rVV10 run on zirconium disulfide (space group P6_3mc), zirconium-site antimony (Sb_Zr), 1 in 8 (remark: doubtful: the moment doesn't fit the electron count, so bands are partly filled on this k-mesh) finished: net spin moment of the cell = 0.556 μB, largest spin moment on one atom = 0.070 μB
r2SCAN+D4 run on B4PAs2Sb (space group R3m), neutral As vacancy (site 1 of 2), 32-atom cell finished: net spin moment of the cell = 1 μB
BLYP run on SiO2 (space group Pmma), F substituting for O (site 2 of 4), 1 in 24 finished: net spin moment of the cell = 1 μB
rMS-RPBEl run on CaB2N3H13 (space group P2_1/c), nitrogen-site carbon (C_N) (site 3 of 3), 1 in 12 finished: net spin moment of the cell = 0.999 μB, largest spin moment on one atom = 0.447 μB